Calculated properties

With MACE-MPA-0 (machine-learned potential), we obtain for GaPt₄Sn (101) (space group #123) (film thickness 3.4 Å) a surface energy of 1.18 J/m².
Calculations on a neutral missing aluminum atom (v(Al)) in AlCaMg (space group #12) (36-atom host supercell, chemical potentials taken from the elemental phases) with r2SCAN+D4 (remark: doubtful: it includes the strain energy of another functional's geometry) yield a formation energy of 1.19 eV.
With HSE06+D3(BJ), we obtain for Ca substituting for Ta (13-fold site) in Ta2Se (space group P4/nmm) (1 in 16) (remark: doubtful: it includes the strain energy of another functional's geometry) a substitution energy of -0.46 eV.
Calculations on Al₂BaSe₄ (space group #66) with r2SCAN yield a CBM effective mass of 0.54 mₑ.
Calculations on a neutral missing zinc atom (v(Zn)) (site 2 of 2) in ordered Mg₀.₁₂₅Cd₀.₁₂₅Zn₀.₇₅O (space group #156) (32-atom host supercell) with r2SCAN yield an average outward displacement of the defect's nearest neighbors of 0.163 angstrom and a max. displacement of host atoms of 0.310 angstrom.
Calculations on substitutional silicon on the germanium site (Si(Ge)) in CCr₃Ge (space group #63) (1 out of 6) with LDA yield a DOS within ~0.4 eV of E_F of 1.020 states/eV per atom, an electron spin polarization in an energy window around E_F of 4.45 % and a largest local spin magnetic moment μ_spin of 0.876 μ_B.
Calculations on substitutional calcium on the magnesium site (Ca(Mg)) in Mg₂Pt₉Y (space group #123) (1 out of 4) with HSE06 yield a DOS within ~0.4 eV of E_F of 0.605 states/eV per atom.
With TASK, we obtain for half-Heusler HfPbPt a calculated minimum vertical band gap of 0.897 eV.
With HSE06, we obtain for Po₃Ra (100) (space group #127) (film thickness 8.2 Å) a surface energy of 0.16 J/m².
Calculations on ordered ScSbSe₀.₅S₂.₅ (space group #6) with r2SCAN+D3(BJ) yield a CBM effective mass of 0.72 mₑ.
With r2SCAN, we obtain for Ca3Mg4La (space group P4/mmm) a DOS within ~0.4 eV of E_F of 0.892 states/eV per atom.
With r2SCAN+rVV10, we obtain for Hg substituting for Zn in Mg2LaZn3 (space group P6/mmm) (1 in 18) a substitution energy of -0.30 eV.